{"formula": "Cr5C2", "sg": "C2/c, No. 15", "xc": "r2SCAN meta-GGA", "C44 [GPa]": 184, "C55 [GPa]": 174, "C66 [GPa]": 89.0, "C15 [GPa]": -20.4, "C25 [GPa]": 5.6, "C35 [GPa]": -7.7}
{"formula": "ZnGa3Al4", "sg": "Pmna", "xc": "r2SCAN meta-GGA", "ω_p [eV]": 9.73, "√⟨v_F²⟩ [×10⁵ m/s]": 13.0, "product of electrical resistivity ρ and carrier mean free path λ [×10⁻¹⁶ Ω m²]": 7.25, "minimum plasma frequency [eV]": 9.67, "maximum plasma energy ħω_p [eV]": 9.76, "ρλ along the most favorable axis [×10⁻¹⁶ Ω m²]": 7.14}
{"formula": "PaF4 (protactinium tetrafluoride)", "sg": "P-421c, No. 114", "xc": "r2SCAN meta-GGA", "Pa spin moment magnitude (with SOC) [Bohr magnetons]": 0.75, "total spin moment (SOC included) [μB per formula unit]": 0.92}
{"formula": "Zr6Mn7", "sg": "C2/m", "xc": "r2SCAN meta-GGA", "mean atoms-in-molecules (AIM) charge on Zr [e]": 0.76, "mean atoms-in-molecules (AIM) charge on Mn [e]": -0.65}
{"formula": "ThB6 (thorium hexaboride)", "sg": "Pm-3m, No. 221", "xc": "r2SCAN meta-GGA", "electronic DOS at the Fermi energy [per eV per atom]": 0.20}
{"formula": "NaLi2VBr6", "sg": "R3, No. 146", "xc": "r2SCAN+U+rVV10", "calculated energy gap [eV]": 1.29}
{"formula": "LaCu3Co4O12", "sg": "Im-3, No. 204", "xc": "r2SCAN+U", "modulus of rigidity (G) [GPa]": 133, "elastic modulus (E) [GPa]": 337, "ν": 0.27, "mass density [g/cm³]": 6.87, "bulk modulus [GPa]": 240, "elastic anisotropy index Aᵁ": 0.12}
{"formula": "Zr3Ir2PdZnIn2", "sg": "Amm2, No. 38", "xc": "r2SCAN meta-GGA", "enthalpy of formation [eV per atom]": -0.76}
{"formula": "Ca3LaMg4", "sg": "P4/mmm, No. 123", "xc": "r2SCAN meta-GGA", "remark": "metallic, and in good metals electrons carry most of the heat", "Pugh's ductility index (B/G)": 1.85, "longitudinal sound velocity v_L [km/s]": 4.54, "shear-wave speed c_s [km/s]": 2.54, "average elastic wave velocity v_m [km/s]": 2.83, "θ_D [K]": 267, "minimum lattice contribution to the thermal conductivity [W/mK]": 0.54}
{"formula": "Mg7Ga5Sn", "sg": "Imm2, No. 44", "xc": "r2SCAN meta-GGA", "tin 5p occupation number per atom": 3.0, "E_F-referenced center of mass of the occupied Sn 5p partial DOS [eV]": -2.73}
{"formula": "CuInGa", "sg": "P4/nmm, No. 129", "xc": "r2SCAN meta-GGA", "mean atoms-in-molecules (AIM) charge on Cu [e]": -0.46, "mean atoms-in-molecules (AIM) charge on In [e]": 0.26, "mean atoms-in-molecules (AIM) charge on Ga [e]": 0.20}
{"formula": "Cs2NpS2Cl2", "sg": "I4/mmm, No. 139", "xc": "r2SCAN+rVV10", "convex hull distance ΔE_hull [meV/atom]": 53, "cohesive energy [eV per atom]": 4.26, "mass density [g/cm³]": 4.41, "formation energy with SOC [eV per atom]": -2.075}